Q: What does DFT-r2SCAN give for LuY3O (No. 221)?
A: The calculated electronic band gap is 0.00 eV.

Task: estimate the DFT-HSE06 result for BeZn3SeTe2S (Pmm2).
Answer: calculated electronic band gap 2.15 eV

Task: estimate the DFT-r2SCAN result for Ag2BC2 (No. 139) (in the unit cell of Mg2BC2).
Answer: calculated electronic band gap 0.00 eV

Q: What does PBEsol+D3(BJ) give for CsMg4As3 (P4/mmm)?
A: The calculated electronic band gap is 0.95 eV.

Q: What does HISS+SOC give for ordered Zn0.75Cd0.25Te (No. 38)?
A: The calculated electronic band gap is 2.10 eV.

Q: What does DSH give for LiAg2La3O6 (C2/m)?
A: The calculated electronic band gap is 5.42 eV.

Q: What does HSE06+D3(BJ) give for ordered PtS0.5Se1.5 (No. 8) (under an applied pressure of 2 GPa)?
A: The calculated electronic band gap is 0.00 eV.

Q: What does evGW@r²SCAN give for In4NP3 (No. 115)?
A: The calculated electronic band gap is 0.40 eV.

Task: estimate the PBEsol+D3(BJ) result for LiNaTe (No. 129).
Answer: calculated electronic band gap 2.36 eV

Q: What does DFT-PBEsol give for Rb2Li2MgZnSe4 (C222)?
A: The calculated electronic band gap is 2.17 eV.

Task: estimate the B1WC result for In2Al2AsBi3 (P3m1) (remark: doubtful: the run may have ended in a false, metastable or unconverged electronic or spin state).
Answer: calculated electronic band gap 0.31 eV

Q: What does AM05 give for rhombohedral NbKO3 (No. 160) ((11-20) plane strained biaxially by +1%)?
A: The calculated electronic band gap is 2.17 eV.

Task: estimate the DFT-HSE06 result for Rb2CdI3Cl (Immm) (on the lattice of Rb2MgI3Cl).
Answer: calculated electronic band gap 2.81 eV

Q: What does BLYP give for YBaF5 (No. 123) ((001) plane strained biaxially by -0.75%)?
A: The calculated electronic band gap is 6.49 eV.

Q: What does DFT-PBEsol give for Zn2AuZr (No. 216)?
A: The calculated electronic band gap is 0.00 eV.

Task: estimate the r²SCAN0 result for AuSnAs (R3m).
Answer: calculated electronic band gap 2.05 eV

Q: What does DFT-HSE06 give for Mg3Te2S (No. 9) (+1.5% biaxial (001) strain at constant perpendicular cell length)?
A: The calculated electronic band gap is 2.99 eV.

Q: What does WC give for PtZr6Si2 (No. 189)?
A: The calculated electronic band gap is 0.00 eV.

Q: What does RS-DDH give for ZnSr2S2F2 (No. 115)?
A: The calculated electronic band gap is 4.46 eV.

Q: What does DFT-r2SCAN give for NbInMg2O6 (No. 146)?
A: The calculated electronic band gap is 3.84 eV.

Task: estimate the HISS result for In7N2P4As (No. 160).
Answer: calculated electronic band gap 0.00 eV

Q: What does DFT-HSE06 give for Pt3Sb (P63/mmc)?
A: The calculated electronic band gap is 0.00 eV.

Task: estimate the DFT-HSE06 result for TiBaP2S8 (No. 147) ((0001) plane strained biaxially by +1.5%).
Answer: calculated electronic band gap 1.56 eV

Q: What does PBEsol+DMFT give for SnZnCo2 (No. 139)?
A: The calculated electronic band gap is 0.00 eV.

Q: What does B1WC give for clinosafflorite (CoAs2) (remark: doubtful)?
A: The calculated electronic band gap is 0.72 eV.
Experiment gives CoAs2 (P21/c) a band gap of 0.35 eV (thermal gap, approximate).

Q: What does HISS give for AcCsTeSe (No. 160) (uniaxial strain ∥ [11-20]: +0.5%)?
A: The calculated electronic band gap is 2.96 eV.

Q: What does HSE12 give for B4P2AsSb (Amm2) (at 2.5 GPa)?
A: The calculated electronic band gap is 1.50 eV.

Q: What does DFT (LDA) give for Hf8Rh2AgAu (I4/mmm) (-2% biaxial strain in the (110) plane)?
A: The calculated electronic band gap is 0.00 eV.

Task: estimate the DFT-HSE06 result for Cu3Hf2Sc (No. 123) (in the unit cell of ScHf2Rh3).
Answer: calculated electronic band gap 0.00 eV

Q: What does HSE06+D3(BJ) give for LuOBr (No. 129)?
A: The calculated electronic band gap is 5.42 eV.

Q: What does r²SCAN+SOC give for Rh2Sn3Pb (Fmm2) (at 12 GPa)?
A: The calculated electronic band gap is 0.00 eV.

Q: What does HISS give for PtNb (No. 123)?
A: The calculated electronic band gap is 0.00 eV.
In the lab, PtNb (phase not stated) shows a band gap of 0 eV (a metal, no gap).